Simulation summary

Cs5PtAs2 [P63/mmc] by r2SCAN+rVV10 → Bader partial charge averaged over Cs sites 0.66 e, Bader partial charge averaged over Pt sites -0.88 e, Bader partial charge averaged over As sites -1.21 e
CsKCa2Bi2 [No. 99] by r2SCAN+rVV10 → minimum Ca–Bi interatomic distance 3.21 Å, minimum Cs–Bi interatomic distance 3.77 Å, minimum K–Bi interatomic distance 3.79 Å
Mg14ZnSi [Amm2] by DFT-r2SCAN → real part of the dielectric function at 633 nm -32, imaginary permittivity ε″ at 633 nm 16
BiPaSe4 [No. 10] by DFT-HSE06 → calculated smallest direct gap 2.22 eV, calculated band gap including spin-orbit coupling 1.81 eV, calculated direct band gap with SOC 1.96 eV